DFT results

w-AlN, C at an interstitial site, charge +4, atom: N with 1 C at 1.38 Å and 3 Al at 1.96 to 2.09 Å, 1.4 Å from the defect; DFT-r2SCAN; ground-state Bader charge of N: -1.87 e; defect-induced change in the Bader charge on nitrogen: 0.53 e
wurtzite CdSe (P63mc), Cd-site Ru, chemical potentials referenced to the elemental phases; r²SCAN+rVV10 with HSE06 band edges (remark: not checked against measurements); formation energy ΔE_f with the Fermi level at the center of the bandgap: 3.13 eV; q minimizing the formation energy E_f(q) at E_F = E_g/2 above the VBM: 1 e
gas-phase formation of ScBr2I and AlBrI2 from ScBr3 and AlI3 via ligand exchange; ωB97X-D3(BJ); reaction entropy ΔS_r (298 K, 1 bar): 18.2 J/(mol K); ZPE correction to ΔH_rxn: 0.2 kJ mol⁻¹
non-crystalline InGaZnO4, Zn atom (neighbours O at 1.92, 1.94, 2.01 and 2.04 Å; nearest metal Ga at 3.24 Å; 2.35 Å from the defect) at an O vacancy (charge +2; the missing O was bonded to 1 In, 1 Ga and 2 Zn; nearest metals Zn at 2.2 Å, Zn at 2.4 Å, In at 2.4 Å, Ga at 3.0 Å and In at 3.6 Å); DFT-r2SCAN (remark: not checked against measurements; a learned potential made the glass; includes a lasting rearrangement of the glass; without the cell's charged background, about 0.2 eV higher per unit of positive charge; with the core hole its sign may differ); Zn 1s binding energy shift in the initial-state approximation, relative to the Zn mean in the pristine film: -0.22 eV; Zn 1s binding energy shift without final-state effects, relative to the same atom in the absence of the defect: -0.47 eV
thermal ALD of CuAl2 on Al-terminated θ-CuAl2(001) from Cu(dmap)2, then AlI3, then H2, doses: 10 Pa for 2 s then 100 Pa for 10 s then 100 Pa for 10 s, with 5 s purges, dmap: 1-dimethylamino-2-propoxide; a mean-field microkinetic model on optB88-vdW//rev-vdW-DF2 (worse than guessing on published processes) (remark: this model missed its lab check; the precursor already loosens a ligand as it lands; the model has no sink for the precursor's carbon, so any that stays limits growth; saturation is unsure, as dense layers rebuild the surface; no growth of CuAl2, with solid C favoured; that may be false, as this functional puts deposition too far uphill); net areal density of Al atoms added per cycle at 100 °C: 0.00 atoms/nm²; net areal density of Cu atoms added per cycle at 100 °C: 0.016 atoms/nm²
a stack of Hf0.5Zr0.5O2/SiO2 on Si(001), interface 2, the first interface of SiO2 with Hf0.5Zr0.5O2; DFT-r2SCAN (remark: one small model of the interface; the same calculation in HSE06 missed its lab check); ΔE_V, E_V(a-SiO2) − E_V(a-Hf0.5Zr0.5O2): -0.25 eV; conduction band offset, E_C(a-Hf0.5Zr0.5O2) − E_C(a-SiO2): -1.89 eV
Cl adatom on Al/Sc-terminated Al3Sc(111); rev-vdW-DF2; change in zero-point energy upon adsorption: 0.02 eV; sum of net atomic Bader charges over the adsorbate: -0.81 e; adsorbate-induced work function change, one adsorbate per 1.16 nm²: 0.10 eV; highest harmonic wavenumber of the adsorbate: 224 cm-1
cubic AsGa, Ga-site Ru; DD-RSH-CAM (remark: unreliable, as a larger cell changes the relaxation energy greatly); mean energy of the phonons coupled to electron capture by a center of charge +1: 22 meV
wurtzite OZn, Zn-site Sb, net charge +3 per defect, number density 1 x 10^20/cm^3, scattering by free charge carriers excluded; PBEsol (partly with r²SCAN force constants) + T-matrix and Boltzmann transport (remark: the same calculation in r2SCAN missed its lab check on dopants that give free carriers; the change in the bonds probably reaches beyond the atoms calculated); mode-averaged phonon scattering rate at 1.5 THz due solely to defect-induced mass disorder: 1.2 ns⁻¹; mode-averaged phonon scattering rate at 2 THz due solely to defect-induced mass disorder: 6.9 ns⁻¹; mode-averaged phonon scattering rate at 3 THz due solely to defect-induced mass disorder: 21 ns⁻¹; mode-averaged phonon scattering rate at 4 THz due solely to defect-induced mass disorder: 15 ns⁻¹
2,2,6,6-tetramethyl-3,5-heptanedione (enol) adsorbed on Si0.5Ge0.5(100)-(2×1), with one H on each dimer atom, coverage 0.41 per nm², intact; rev-vdW-DF2//r²SCAN+rVV10 (remark: not checked against measurements; one random arrangement of the alloy; at best metastable, as a reacted form is lower in r2SCAN+rVV10); E_ads (negative for stable adsorption): -0.49 eV
wurtzite GaN with 8.33% Ca and 8.33% Zr on the cation sublattice, (0001) film, -2% epitaxial strain, one Ga40Ca4Zr4N48 SQS supercell, single-domain state; DFT (LDA) (remark: the same calculation in r2SCAN+rVV10 missed its lab check); substrate-clamped piezoelectric constant d33,f in the out-of-plane direction: 2.37 pm/V
the reaction Ti(N(CH3)2)2CpN* + H* → Ti(N(CH3)2)CpN* + HN(CH3)2* on N/Ti-terminated TiN(100); RPBE//rev-vdW-DF2 (remark: this method puts whole depositions too far uphill); reaction energy with each species adsorbed separately: -1.55 eV
H2O + GaCl2(NH2)(H2O) → NH3 + GaCl2(OH)(H2O) (in water), undissociated solutes at 1 mol L⁻¹ in pure water, no explicit solvent molecules; ωB97M-V/SMD//B3LYP-D4 (remark: checked against only a few measurements); reaction Gibbs energy Δ_rG at 25 °C: 48.6 kJ mol⁻¹; reaction electronic energy: 62.2 kJ mol⁻¹
the reaction SiH3OH* → SiH2OH* + H* on Ru/Si-terminated CsCl-type RuSi(110); rev-vdW-DF2 (remark: not checked against measurements); reaction energy with each species adsorbed separately: 0.02 eV
polar orthorhombic (Pca21) ZrO2 with Bi on 18.8% of the cation sites and compensating vacancies on 4.69% of the O sites, stress-free, one quasi-random Zr26Bi6O61 cell, lowest unconstrained path found for polarization reversal in 32 formula units; HSE06 on r²SCAN+rVV10 geometries (remark: not checked against measurements; a more distorted form of the stress-free polar phase is lower); barrier height for polarization switching: 74.0 meV per formula unit
gaseous RhF2(OH)⁻, doublet, anion of: difluoro(hydroxo)rhodium; ωB97X-D3(BJ); Rh partial atomic charge (Hirshfeld): 0.27 e; minimum Hirshfeld charge on a single F atom: -0.47 e; most positive Hirshfeld charge on a single F atom: -0.43 e; OH group charge (Hirshfeld): -0.38 e; Hirshfeld N_α − N_β for the Rh atom: 0.84; minimum F atomic spin population (Hirshfeld): 0.00